Simulation summary

When the N–Si complex (N_i–Si_Hf) in monoclinic hafnium dioxide in P21/c (charge +3, atom: O with 1 N at 1.39 Å and 2 Hf at 2.18 to 2.37 Å, 1.4 Å from the defect) is calculated with DFT-r2SCAN, the O Bader charge q (ground state) is -0.81 e and the change in O Bader charge relative to the perfect crystal is 0.48 e. We ran DFT-r2SCAN on interstitial B (B_i) diffusion in cubic RuAl (ruthenium monoaluminide) in Pm-3m (at the top of the highest barrier on the 3D diffusion pathway, 4 Ru and 1 Al neighboring B) and found that its ħω of B (softer of two modes perpendicular to the path, fixed host) is 48 meV and its higher vibrational energy ħω of B perpendicular to the migration path (host atoms fixed) is 124 meV. When the gas-phase dissociative ionization e⁻ + RuH2(PF3)4 → RuH2(PF3)3 + PF3⁺ + 2 e⁻ is calculated with r2SCAN-D4//ωB97X-D3(BJ) (remark: not checked against measurements), the 0 K thermochemical threshold energy is 13.01 eV. We ran transition-state theory on optB88-vdW//r2SCAN+rVV10 on the reaction Ru(tmm)(CO)3 → Ru(tmm)(CO)2* + CO* (Ru(tmm)(CO)3 = tricarbonyl(trimethylenemethane)ruthenium) at a full inhibitor layer of pyridine (bound by pyridine → C5H4N* + ½ H2; 4.7 per nm²) on clean W(110) (in-plane cell area 1.48 nm², pressure of the gas 10 Pa) (remark: not checked against measurements; a higher saddle may lie on the way; an unconfirmed saddle; the inhibitors move aside, over an unknown barrier; with estimated vibrations) and found that its base-10 logarithm of the per-site net rate in s⁻¹ at 150 °C, assuming no competing reactions is -26.2, its base-10 logarithm of the per-site net rate in s⁻¹ at 250 °C, assuming no competing reactions is -21.8 and its base-10 logarithm of the per-site net rate in s⁻¹ at 350 °C, assuming no competing reactions is -18.8. When an O atom (bonded to 2 Hf at 1.99 to 2.01 Å and 1 Ti at 2.36 Å; 2.0 Å from the defect's centre; 2.3 Å into the monoclinic HfO2(010) from the electrode's outer plane) at an O vacancy (4.2 Å into the monoclinic HfO2(010) from the electrode's outer plane) in a stack of m-HfO2(010) with TiN(001) top and bottom electrodes is calculated with DFT-r2SCAN (remark: one small model of the interface; the stack has a lower, rebuilt form; atoms move off their sites), the ground-state QTAIM charge of O is -1.32 e and the electron gain on the core-hole atom in bands within about 1 eV of the Fermi level is 0.00. We ran RPBE-D3//r2SCAN+rVV10 on EtOH adsorbed on fluorinated anatase TiO2(101), with 5.2 terminal F and 5.2 bridging F per nm² (associative (non-dissociative) adsorption at 0.86 nm⁻²) (remark: not checked against measurements) and found that its binding energy to the surface (negative if bound) is -0.42 eV. We ran r2SCAN+rVV10 on the reaction MoF6 → MoF5* + F* on Cu2O(100) with 5.6 bridging OH per nm² (a model of copper's native oxide) (1.43 nm² cell) and found that its Mo–O separation at the saddle point for the bond that forms is 2.14 Å, its F–Cu separation at the saddle point for the bond that forms is 2.10 Å, its dTS(Mo–F) of the bond cleaved in the reaction is 2.79 Å and its lower bound for the imaginary normal-mode frequency of the first-order saddle point is 135 cm⁻¹. When gaseous Zn(OMe) (name: methoxozinc) is calculated with ωB97M-V//ωB97X-D3(BJ) (remark: not checked against measurements), the vertical IP is 8.48 eV, the vertical electron affinity is 1.51 eV, the adiabatic electron affinity (EA_a) is 1.70 eV and the anion VDE is 1.88 eV. We ran r2SCAN+rVV10 on Nd-doped wurtzite GaN with Nd on 16.7% of cation sites (σ = 0, single SQS configuration, Ga40Nd8N48) and found that its effective coordination number around Ga is 4.0, its average bond distance of Ga to its bonded neighbors is 1.963 Å, its effective coordination number around Nd is 4.0, its average bond distance of Nd to its bonded neighbors is 2.301 Å, its effective coordination number around N is 3.6 and its average bond distance of N to its bonded neighbors is 1.979 Å. When gaseous Zr(CH2SiMe3)Cl3 (name: trichloro(trimethylsilylmethyl)zirconium) is calculated with ωB97M-V without VV10//ωB97X-D3(BJ) (remark: not checked against measurements), the rotationally averaged electronic polarisability in the static limit is 23.5 Å³. When a free-standing (011) film of 8 cation layers cut from polar orthorhombic (Pca21) ZrO2 (polar axis c, with 1 × (3 O replaced by 2 N) on each face per 38 Å² cell) is calculated with r2SCAN+rVV10 (remark: not checked against measurements; it may have no barrier to the lower form; only metastable), the interplanar spacing of cation planes 1 and 2, indexed from the surface the polarization points toward is 1.395 Å, the interplanar spacing of cation planes 2 and 3, indexed from the surface the polarization points toward is 1.915 Å, the interplanar spacing of cation planes 3 and 4, indexed from the surface the polarization points toward is 1.902 Å, the interplanar spacing of cation planes 4 and 5, indexed from the surface the polarization points toward is 1.697 Å, the interplanar spacing of cation planes 5 and 6, indexed from the surface the polarization points toward is 1.867 Å and the interplanar spacing of cation planes 6 and 7, indexed from the surface the polarization points toward is 1.737 Å. We ran DFT-r2SCAN on an O atom (bonded to 4 In; 3.00 Å from the defect) at interstitial H (charge -1; as a hydroxyl; nearest metals In at 2.6 Å, In at 2.7 Å, In at 3.0 Å, In at 3.2 Å and In at 3.2 Å) in In2O3 in the amorphous state (remark: not checked against measurements; a learned potential made the glass; it may ionize in a larger cell; metals trap two of the electrons, and in HSE06 such forms are almost never as stable as charge +1; includes a lasting rearrangement of the glass; without the cell's charged background, about 0.2 eV higher per unit of positive charge; with the core hole its sign may differ) and found that its initial-state O 1s core-level binding energy shift relative to the O average in the defect-free film is 0.12 eV and its initial-state oxygen 1s core-electron binding energy minus that of the same atom without the defect is 0.09 eV.